Q: What does TASK give for the O interstitial near the SiO$_2$/4H-SiC(11$\bar{2}$0) interface (0.8 Å from interface 1 in a-SiO$_2$, bonded to 2 Si for q = 0 and to 2 Si for q = -2) (remark: one site in one model; a metastable level in HSE06; its rebonding leaves an atom further out short of a bond; the defect moves or rebonds away from this site; its depth differs with its charge; the same calculation in HSE06 missed its lab check)?
A: The thermodynamic transition level ε(0/-1) relative to the 4H-SiC valence band maximum is 1.15 eV.

Task: estimate the transition-state theory on HSE06-D3(BJ)//r2SCAN+rVV10 result for the reaction O-AlMeCl* + O → O-AlCl(CH2)* + OH (hydrogen abstraction by a radical; following O-H* + AlMe2Cl → O-AlMeCl* + CH4; the grafted Al is bonded to one O and two OH of the surface) on hydroxylated α-Al2O3(0001), with 15.3 bridging OH per nm² (1.37 nm² cell) (remark: not checked against measurements).
Answer: log10 of the first-order rate constant in s⁻¹ for barrier crossing from the adsorbed state at 100 °C 11.0, log10 of the first-order rate constant in s⁻¹ for barrier crossing from the adsorbed state at 200 °C 11.4, log10 of the first-order rate constant in s⁻¹ for barrier crossing from the adsorbed state at 300 °C 11.6 and log10 of the first-order rate constant in s⁻¹ for barrier crossing from the adsorbed state at 400 °C 11.8

Q: What does r2SCAN give for the Zn–vacancy pair moving on the Ca sublattice in alpha-CaF$_2$ (path: the lowest for long-range travel, charge -2) (remark: a rival form or path lies close; not checked against measurements)?
A: The minimum eigenvalue of ΔP$_{ij}$ = P$_{ij}$(saddle) − ⟨P$_{ij}$(ground state)⟩, averaged over orientations, P being the elastic dipole tensor (positive for expansion) is 0.2 eV, the intermediate principal component of the activation elastic dipole, saddle point minus orientation-averaged ground state (positive if it expands the crystal) is 7.9 eV and the maximum eigenvalue of the elastic dipole difference P$_{saddle}$ − ⟨P$_{gs}$⟩, with ⟨ ⟩ the average over orientations (positive = expansive) is 13.0 eV.

Task: estimate the LAK on r2SCAN geometries result for an O atom (bonded to 2 In and 1 Ga; 3.74 Å from the defect) at an O vacancy (charge +2; the missing O was bonded to 4 In; nearest metals In at 2.0 Å, In at 2.3 Å, In at 2.3 Å, In at 2.4 Å and Ga at 3.8 Å) in amorphous In-Ga-Zn-O (In:Ga:Zn = 2:3:1) (remark: such values missed their lab check; a learned potential made the glass; includes a lasting rearrangement of the glass).
Answer: oxygen-17 quadrupolar coupling C_Q 5.68 MHz

Q: What does r2SCAN-D4//ωB97X-D3(BJ) give for the gas-phase dissociative electron attachment e⁻ + AsMe2(NEtMe) → AsMe(NEtMe)⁻ + CH3 (remark: not checked against measurements)?
A: The thermodynamic threshold energy at 0 K is 1.71 eV.

Q: What does r2SCAN give for InP [P63mc] (wurtzite structure, in tension along [10-10], other stresses relaxed)?
A: The transverse strain along [$\bar{1}$2$\bar{1}$0] at 15% tensile strain is -3.5 %, the transverse strain along [$\bar{1}$2$\bar{1}$0] at 17.5% tensile strain is -3.7 %, the transverse strain along [$\bar{1}$2$\bar{1}$0] at 18.4% tensile strain is -3.8 %, the transverse strain along [$\bar{1}$2$\bar{1}$0] at 20% tensile strain is -3.8 % and the transverse strain along [$\bar{1}$2$\bar{1}$0] at 22.5% tensile strain is -3.4 %.

Task: estimate the DD-PBE0 on HSE06 geometries result for an Ag dopant on a Zr site (AgZr) in monoclinic ZrO$_2$ [P2$_1$/c] (charge 0, spin 1/2, about C1 symmetry, nucleus: Ag with 4 O at 1.94 to 2.01 Å, part of the defect, 3.02 Å from the atom with the most spin) (remark: transition-metal guests' couplings missed their lab check; a lower, rearranged state exists).
Answer: Fermi contact term a for ¹⁰⁷Ag 1.96 MHz and silver-107 anisotropic hyperfine interaction parameter b (with A∥ = a + 2b) -0.45 MHz

Task: estimate the B3LYP-D4/C-PCM result for the second intermediate in the aqueous cleavage of the Ge-O bond of Ge(OH)3-OSiH3 (a cluster model of SiGe's oxide) by acid hydrolysis with H3O⁺ (6 further explicit waters, etchant at 1 mol/L, associative path; at this point: adduct).
Answer: d(Ge–O) for the bond to the leaving group 2.004 Å

Q: What does r2SCAN on r2SCAN+rVV10 geometries give for a surface O atom (bonded to 3 La, and to Si of the adsorbate; 0.6 Å above the adsorbate-free surface's top heavy atom) beside intact adsorbed SiMe2(NMe2)2 on bare h-La$_2$O$_3$(0001) (surface coverage 0.83 nm⁻²)?
A: The ground-state Bader charge of O is -1.53 e.

Q: What does ωB97X-D3(BJ) give for the gas-phase oxidative addition RhCl(CO) + SiHCl3 → RhH(SiCl3)Cl(CO)?
A: The Hirshfeld atomic charge on rhodium in reactant 1 is 0.40 e, the Si–H bond length (reacting bond, second reactant) is 1.47 Å, the Mayer's bond order for the reacting silicon-hydrogen bond in the second-listed reactant is 0.94 and the charge on the silicon centre in the second reactant by Hirshfeld partitioning is 0.35 e.

Q: What does HSE06 on r2SCAN geometries give for an O atom (bonded to 2 In and 2 Zn; 3.02 Å from the defect) at an O vacancy (charge +2; the missing O was bonded to 2 In and 2 Zn; nearest metals In at 2.4 Å, In at 2.7 Å, Zn at 2.7 Å, Zn at 2.7 Å and Zn at 2.7 Å) in a-InZnO (In:Zn = 1:1) (remark: such values missed their lab check; a learned potential made the glass)?
A: The oxygen-17 quadrupolar coupling C_Q is -2.28 MHz.

Task: estimate the optB88-vdW//rev-vdW-DF2 result for the reaction Ir(acac)3* → Ir(acac)2* + acac* on Ir(111) precovered with 3.7 NH per nm² (1.61 nm² cell, acac: acetylacetonate) (remark: the same calculation in rev-vdW-DF2 missed its lab check on clean surfaces' barriers; the layer has a lower arrangement that the search missed; the search may have missed a lower arrangement of the layer).
Answer: forward barrier E$_a$,fwd, referenced to the adsorbed reactant 1.53 eV

Task: estimate the PBEsol result for the band of the antisymmetric Hf-Cl stretch of Cl bonded to Hf and Ti (one mode per cell) at the reacting site after the step HfCl4 → HfCl3* + Cl* on bare (100) facet of TiN (computational cell 1.2 nm² in area) (remark: the product may have lower forms).
Answer: average length of the stretching bonds 2.371 Å

Task: estimate the rev-vdW-DF2 result for an ordered monolayer of the phosphonic acid C12H11O3P (R-PO(OH)2 → RPO3H* + H*, R = biphenyl-4-yl, H* on a surface anion) on bare rutile TiO2(110) (2.61 molecules per nm², 1 per cell) (remark: this kind of calculation missed its lab check; sensitive to the slab's thickness).
Answer: film thickness from the topmost atom of the uncoated substrate to the topmost atom of the monolayer, ignoring hydrogen 6.9 Å

Q: What does HSE06-D3(BJ)//r2SCAN+rVV10 with a ωB97M-V cluster correction give for the etch step (*O)SiF3 + HF(g) + HF(g) → *OH + HF(g) + SiF4(g) (HF breaking the last Si-O back bond, with a second HF as the proton's relay; once the site has reacted with 2 HF) on amorphous SiO$_2$ surface bearing 1.4 free OH groups per square nanometer (initial coordination shell of the reacting Si: 3 F at 1.56, 1.57 and 1.58 Å plus 1 O at 1.59 Å, scissile bond 1.59 Å, supercell area 1.45 nm²) (remark: r2SCAN+rVV10 missed its lab check on barriers; a higher saddle may lie on the way; one patch of a glass that a learned potential made; one site of one small amorphous model; the surface is metastable, as it has a lower form)?
A: The intrinsic activation barrier (referenced to the adsorbed reactants) is 1.17 eV, the saddle-point energy relative to the separated-reactant asymptote is 0.06 eV, the reverse barrier height measured from the adsorbed product state is 0.85 eV and the overall activation energy (maximum energy rise from any state to any later state, desorption included) is 1.21 eV.

Q: What does optB88-vdW//rev-vdW-DF2 give for the decomposition of *CH$_3$OH to *CH$_3$ and *OH on C$_2$H$_5$-modified Ru(0001) (C$_2$H$_5$ coverage 5.9 nm⁻²) (slab area 1.02 × 10⁻¹⁴ cm² per cell) (remark: the same calculation in rev-vdW-DF2 missed its lab check on clean surfaces' barriers; the program warned about an electronic state; a lower path, on which other bonds change too, may exist)?
A: The forward barrier E$_a$,fwd, referenced to the adsorbed reactant is 2.14 eV, the reverse barrier height, E$_b$,rev, from products at infinite separation on the surface is 2.28 eV and the E$_{TS}$ − E(gas-phase reactant) is 1.75 eV.